Simulation summary

Within LDA, the (10-10) face of Co1 Cu1 in P-3m1 (8.6 Å film) is found to have a magnetization M of 0.79 μB/atom.
Within PW91, a two-dimensional structure of Nb2 Pd1 S3 Se3 is found to have an electronic DOS in a window of about ±0.4 eV centered on the Fermi energy of 0.194 states/eV per atom.
A (0001)-oriented film of tantalum digermanide (about 11 Å thick, with As for the outermost Ge) was studied in PBEsol, where its mean NN distance equals 2.636 Å, its vertical distance between the top and bottom atoms equals 9.338 Å and its substituent–host nearest-neighbor distance in the film equals 2.751 Å.
Within LDA, the (111) face of nickel disilicide in Fm-3m (15.6 Å film) is found to have a work function Φ of 4.66 eV. In the lab, NiSi2 (Fm-3m) shows a work function of 5.03 eV.
The neutral point defect Va_B (3-fold site) in B2 N1 P1 in P3m1 (36-atom cell) was studied in PBE, where its mean radial displacement of the defect's first coordination shell (positive outward) equals 0.416 Å and its largest displacement of a host atom equals 0.510 Å.
Cu1 Fe1 O3 Sr1 in Amm2 was studied in PBEsol, where its electronic DOS in a window of about ±0.2 eV centered on the Fermi energy equals 0.332 states/eV per atom, its spin polarization near the Fermi level equals -48.55 % and its largest atomic spin magnetic moment equals 2.775 μ_B.
The neutral point defect Va_O (site 8 of 8) in ordered Sn0.75Ge0.25O2 in Pmm2 (24-atom cell, from the pure elements) was studied in PBE, where its E_f equals 3.60 eV.
A neutral Cu interstitial in GaAl2P2As in P3m1 (24-atom cell) was studied in PBEsol (remark: doubtful), where its calculated largest spacing between adjacent energy levels near the Fermi level equals 0.713 eV.
Within vdW-DF-C09, ordered In0.6Al0.4N in Cm is found to have a ΔH_f of -0.74 eV atom⁻¹.
The (001) face of α-cristobalite germanium oxide in P4_12_12 (12.6 Å film) was studied in rSCAN, where its ionization potential equals 8.40 eV.
Within r2SCAN, Hf6Al2CN in C2/m is found to have an average volume per atom of 16.9 Å^3/atom.
Si2SnGe in P-4m2 was studied in PBEsol, where its Debye temperature derived from elastic moduli equals 372.2 K.
The (11-20) face of wurtzite aluminium phosphide (5.8 Å film) was studied in PBEsol+D3(BJ) (remark: doubtful: it includes the strain energy of another functional's geometry), where its E_surf equals 1.28 J/m².
The (110) face of cubic niobium(IV) carbide (7.9 Å film) was studied in r2SCAN, where its work function Φ equals 3.70 eV. Experimentally, NbC (Fm-3m) has a work function of 3.8 eV.
Within revPBE+D3(BJ), a sheet of Zn2PBr in R3m (2 layers) (remark: doubtful) is found to have a CBM depth below vacuum of 3.90 eV.
Within PBEsol, HfTi4N5 in I4/m is found to have a ΔH_f of -1.94 eV atom⁻¹.